Ru diffusion along the coincidence interface of Ir(111) with Ti-terminated TiN(111) (matched at 16:13 surface cells, rotated by 13.9°, TiN strained by 0.8% and 0.8%) was studied in RPBE (remark: the same calculation in r2SCAN missed its lab check; an idealized interface; metastable, as the host can rebuild around the defect), where its energy of the Ru–vacancy pair on the Ir lattice sites above the Ru ground-state configuration there equals 1.13 eV.